{"formula": "FeCl₂", "sg": "C2/m", "observed": "FeCl2 (lawrencite, R-3m): density 3.16 g/cm³ (specific gravity)", "xc": "r²SCAN+U+rVV10", "density [g/cm³]": 3.25, "energy above competing phases [meV/atom]": -264}
{"formula": "EuAuAl", "sg": "Pnma", "xc": "DFT (r2SCAN)", "largest atomic moment [μB]": 6.79, "magnetisation [T]": 1.24, "size of the spin polarisation at Fermi level [%]": 47, "lead of parallel spins over the best other order [meV per magnetic atom]": 2}
{"formula": "CsRuBr₆", "sg": "R3̄m", "xc": "r²SCAN with spin-orbit coupling in second variation", "orbital moment of the most magnetic atom in r2SCAN [μB]": 0.083}
{"formula": "Cu2AlPSe4", "sg": "I-4", "xc": "r²SCAN+rVV10", "density [g/cm³]": 4.69, "energy above competing phases [meV/atom]": 192, "cohesive energy [eV/atom]": 3.55}
{"formula": "Rb2NaMnCl6", "sg": "I4/m", "xc": "r²SCAN+U", "largest atomic moment [μB]": 3.78, "magnetisation [T]": 0.17, "lead of parallel spins over the best other order [meV per magnetic atom]": 4}
{"formula": "TlCrS2", "sg": "Cm", "observed": "TlCrS2 (phase not stated): saturation moment per atom 0.497 μB (powder, 3 K)", "xc": "DFT-PBE", "net magnetic moment [μB per atom]": 0.0}
{"formula": "LaPt2Si2", "sg": "P4/nmm", "xc": "DFT (r2SCAN)", "formation energy [eV per atom]": -1.2}
{"formula": "CsCuTiSe₃", "sg": "Cmcm", "xc": "DFT (r2SCAN)", "volume [Å³ per atom]": 25}